V5CP2 (Pbam, #55)
functional: DFT-r2SCAN
real relative permittivity (n² − k²) at 633 nm: -0.39
imaginary part of the dielectric constant at a wavelength of 633 nm: 27